With TASK on r2SCAN geometries, we obtain for Ge-doped GaN (P63mc, 1.39% of Ga sites substituted, 6.1×10²⁰ cm⁻³) (neutral dopants on a regular lattice, r2SCAN cell of the dopant-free crystal, SOC off) (remark: not checked against measurements) a shift on doping of the lowest level into which the valence band edge splits of -0.355 eV, a spectral weight of the lowest level into which the valence band edge splits of 7 %, a shift on doping of the second-lowest level into which the valence band edge splits of -0.005 eV and a spectral weight of the second-lowest level into which the valence band edge splits of 92 %.